Calculated properties

[DFT (r2SCAN)] IrAgTlF6 in C2, #5: calculated minimum direct band gap = 0.54 eV
[DFT (r2SCAN)] ordered Y2In0.5Ga0.5 in P21/m, #11: Y 4d projected DOS at the Fermi level (states/eV per Y atom) = 0.48, In 5s projected DOS at the Fermi level (states/eV per In atom) = 0.006, In 5p projected DOS at the Fermi level (states/eV per In atom) = 0.16, Ga 4s projected DOS at the Fermi level (states/eV per Ga atom) = 0.012, Ga 4p projected DOS at the Fermi level (states/eV per Ga atom) = 0.16